[RPBE] silicon (space group No. 227), under a constant hydrostatic pressure of 4 GPa, in shear on (111) along [11-2], other stresses relaxed, stress and strain counted from the hydrostatic state: true shear stress at a shear strain of 1.4% = 0.76 GPa, true shear stress at a shear strain of 3.5% = 1.85 GPa, true shear stress at a shear strain of 7% = 3.49 GPa, true shear stress at a shear strain of 10.5% = 4.81 GPa, true shear stress at a shear strain of 14% = 5.75 GPa, true shear stress at a shear strain of 17.5% = 6.42 GPa
[r²SCAN] AlN (space group P63mc), ordered alloy with As on 1 of 8 N sites, wurtzite structure, neutral Al8N7As cell of symmetry P3m1, in shear on (10-10) along [-12-10], other stresses relaxed: true shear stress at a shear strain of 17.5% = 12.9 GPa, true shear stress at a shear strain of 19.2% = 12.8 GPa, true shear stress at a shear strain of 21% = 12.8 GPa, true shear stress at a shear strain of 24.5% = 13.2 GPa, true shear stress at a shear strain of 28% = 13.0 GPa
[r²SCAN] AlAs (space group F-43m), in shear on (111) along [1-10], other stresses relaxed: true shear stress at a shear strain of 21% = 6.15 GPa, true shear stress at a shear strain of 24.5% = 6.75 GPa, true shear stress at a shear strain of 28% = 7.24 GPa, true shear stress at a shear strain of 31.5% = 7.56 GPa, true shear stress at a shear strain of 35% = 7.64 GPa, true shear stress at a shear strain of 38.5% = 7.38 GPa
[r²SCAN] tungsten disilicide (space group No. 139), C11b structure, under a constant hydrostatic pressure of 8 GPa, in shear on (110) along [1-11], other stresses relaxed, stress and strain counted from the hydrostatic state: true shear stress at a shear strain of 1.4% = 3.10 GPa, true shear stress at a shear strain of 3.5% = 7.67 GPa, true shear stress at a shear strain of 7% = 14.9 GPa, true shear stress at a shear strain of 10.5% = 21.3 GPa, true shear stress at a shear strain of 14% = 26.4 GPa, true shear stress at a shear strain of 17.5% = 30.4 GPa
[RPBE] C (space group Fd-3m), ordered alloy with Ga on 1 of 16 C sites, neutral C15Ga cell of symmetry F-43m, in shear on (111) along [11-2], other stresses relaxed: true shear stress at a shear strain of 1.4% = 3.39 GPa, true shear stress at a shear strain of 3.5% = 8.74 GPa, true shear stress at a shear strain of 7% = 18.0 GPa, true shear stress at a shear strain of 10.5% = 26.9 GPa, true shear stress at a shear strain of 14% = 35.1 GPa, true shear stress at a shear strain of 17.5% = 42.1 GPa
[PBEsol] zirconium diboride (space group No. 191), AlB2-type structure, in shear on (11-22) along [11-2-3], other stresses relaxed (remark: past the first instability in r2SCAN): true shear stress at a shear strain of 38.5% = 45.2 GPa
[r²SCAN] MoSi2 (space group I4/mmm), C11b structure, in shear on (011) along [100], other stresses relaxed (remark: past the first instability in r2SCAN): true shear stress at a shear strain of 17.5% = 27.9 GPa, true shear stress at a shear strain of 19.2% = 27.7 GPa, true shear stress at a shear strain of 21% = 25.7 GPa
[r²SCAN] indium(III) phosphide (space group No. 216), in shear on (111) along [1-10], other stresses relaxed: true shear stress at a shear strain of 1.4% = 0.37 GPa, true shear stress at a shear strain of 3.5% = 0.93 GPa, true shear stress at a shear strain of 7% = 1.83 GPa, true shear stress at a shear strain of 10.5% = 2.66 GPa, true shear stress at a shear strain of 14% = 3.39 GPa, true shear stress at a shear strain of 17.5% = 4.01 GPa
[RPBE] tungsten carbide (space group No. 187), WC-type structure, in shear on (10-10) along [-12-10], other stresses relaxed: true shear stress at a shear strain of 21% = 38.0 GPa, true shear stress at a shear strain of 24.5% = 40.1 GPa, true shear stress at a shear strain of 28% = 40.5 GPa, true shear stress at a shear strain of 31.5% = 39.3 GPa
[r²SCAN] ruthenium aluminide (space group No. 221), under a constant hydrostatic tension of 2 GPa, in shear on (110) along [001], other stresses relaxed, stress and strain counted from the hydrostatic state (remark: run without spin, though a magnetic state lies lower at the highest stress; past the first instability in r2SCAN): true shear stress at a shear strain of 21% = 18.1 GPa, true shear stress at a shear strain of 22.7% = 18.2 GPa, true shear stress at a shear strain of 24.5% = 18.1 GPa, true shear stress at a shear strain of 28% = 17.6 GPa
[PBEsol] LN (space group No. 161), LiNbO3-type structure, in shear on (11-20) along [1-100], other stresses relaxed: true shear stress at a shear strain of 19.2% = 8.87 GPa, true shear stress at a shear strain of 21% = 6.08 GPa
[RPBE] purple gold (space group No. 225), fluorite-type structure, in shear on (001) along [100], other stresses relaxed: true shear stress at a shear strain of 14% = 3.86 GPa